Computed values

1. Mo1 S7 Se1 W3, sheet: r²SCAN computed E_g 1.78 eV
2. LaAuGa2Al4 in P4/mmm: HSE12s computed E_g 0.00 eV
3. Al3 N1 O7 in R3m, #160: PBEsol (remark: without LO-TO splitting) maximum zone-center phonon frequency (no LO-TO splitting) 1418 1/cm
4. B1 C1 Cr2 Ta1 in Pmc2₁, #26: MN15-L density of states within about 0.2 eV of the Fermi energy 0.727 states/eV per atom
5. C₂₀H₁₈F₂N₂O₄ in P1̄, #2, pressure: 0.5 GPa: rVV10 a 7.473 Å, unit cell dimension b 10.81 Å, c 11.01 Å, mass per unit volume 1.651 g/cm³, average nearest-neighbor distance 1.184 Å, minimum first-shell distance around O 1.038 Å
6. As1 Ba1 O6 V1 in P3̄1m, #162: r²SCAN electron effective mass m* 1.58 m_0
7. In1 Sb1 Se1 Zn1 in R3m, #160: PBEsol bulk modulus 47 GPa
8. As2 Fe1 Pd1 Sr1 in F222, #22, uniaxial [001] strain of +0.8%: PBEsol+DMFT maximum long-time d-shell magnetic moment in the paramagnetic phase 1.959 μB, instantaneous d-shell moment (maximum over sites) 2.399 μB